Compound	Symmetry	Case	Functional	Remark	Result
Ba3B2Sn3O12	P-62m, no. 189	-	DFT-r2SCAN	-	CBM effective mass 0.44 m_e
Ge3O4	P21/c	-0.75% uniaxial strain along [001]	r2SCAN+rVV10	-	strain energy Es 0.357 meV/atom; uniaxial normal stress (compression negative) -1.137 GPa
intermetallic ZrIn6	Fm-3m, no. 225	-	DFT-PBEsol	-	theoretical band-gap energy 0.00 eV
intermetallic Ta5Mo	C2/m, no. 12	-	DFT-HSE06	-	mean density of states in a window of roughly ±0.2 eV centred on EF 0.795 states/eV per atom; Hill-averaged shear modulus GH 78.91 GPa; Young's modulus (Voigt–Reuss–Hill average) 210.7 GPa; Poisson's ratio (Hill) 0.335; polycrystalline longitudinal sound velocity 4.501 km s⁻¹; vt (polycrystal) 2.241 km s⁻¹
TiPdAl	P63/mmc	-	MACE-MPA-0 (machine-learned potential)	without LO-TO splitting	highest Γ-point phonon frequency 297 cm-1
KZn2InSe4	I222	-	PET-OMat-S+D3(BJ) (machine-learned potential)	-	cell volume per atom 27.1 A^3/atom
NaCl-type gallium(III) nitride	-	-3% biaxial strain in the (111) plane, other dimensions held	PET-OMat-S+D3(BJ) (machine-learned potential)	-	strain energy Es 32.21 meV/atom; ⟨σ∥⟩ (tension positive) -19.21 GPa
ruthenium aluminide (RuAl)	I41/amd, no. 141	on the lattice of RuPt	DFT-r2SCAN	-	basal-plane resistivity scaling figure of merit (ρ0λ) 8.371 10⁻¹⁶ Ω m²; c-axis resistivity scaling figure of merit (ρ0λ) 9.523 10⁻¹⁶ Ω m²
intermetallic TaTi2Al4	I4/mmm, no. 139	-	r2SCAN+SOC	-	mean density of states in a window of roughly ±0.2 eV centred on EF 0.515 states/eV per atom
Y3ScC2 (yttrium scandium carbide)	R-3m, no. 166	-	DFT-HSE06	-	stiffness matrix element C33 120.5 GPa; stiffness matrix element C44 19.04 GPa; ω_max(Γ) of the simulation cell 531.7 cm-1; enthalpy of mixing ΔH_mix from the R-3m end members Y2C and Sc2C 23.83 meV/atom; Poisson's ratio (Hill) 0.273; polycrystalline longitudinal sound velocity 5.382 km s⁻¹
TiCo2P2 (titanium cobalt phosphide)	P-3m1, no. 164	-	DFT-r2SCAN	-	mean density of states in a window of roughly ±0.2 eV centred on EF 0.667 states/eV per atom; polarization-averaged intraband plasma energy 3.941 eV; unscreened plasma energy in the basal plane 3.819 eV; bare c-axis plasma frequency ωp,c 4.174 eV; direction-averaged resistivity scaling figure of merit (ρ0λ) 11.76 10⁻¹⁶ Ω m²; basal-plane resistivity scaling figure of merit (ρ0λ) 12.00 10⁻¹⁶ Ω m²
Sc4O2SbTe	P-6m2	-	SevenNet-0 (machine-learned potential)	-	softest optical mode frequency at q = 0 (negative if unstable) 55.93 cm-1
Ga2Al2Te3Se3	Cm	-	rVV10	-	CBM effective mass 0.10 m_e
SnGe3Si2N8	R3m	-	DFT-PBEsol	-	mh* (harmonic average over directions) 0.706 m_e; Hill-averaged shear modulus GH 151.7 GPa; Young's modulus (Voigt–Reuss–Hill average) 376.4 GPa; stiffness matrix element C11 487.9 GPa; stiffness matrix element C12 143.6 GPa
InSeS	P21/c	-	HISS	-	theoretical band-gap energy 2.52 eV
Ca2BiSbO6	C2/m	-	DFT-PBEsol	-	formation energy per atom -2.10 eV/atom